[PBEsol+D3] orthorhombic S4 Sb4 Se4 Si1 (Imm2) (remark: doubtful): electron effective mass = 0.25 m0
[PET-OMat-S (machine-learned potential)] monoclinic Al2 Co3 Nb4 Ru1 (C2): compression modulus = 185 GPa
[PBEsol] cubic Co4 Mn1 Y1 (F-43m), neutral Mn antisite on the Y site, supercell size: 24 atoms, reference: pure elements: E_form = 1.5 eV
[r2SCAN-L] orthorhombic Cu1 Sn4 (Ccce): atomic volume = 24 Å³ per atom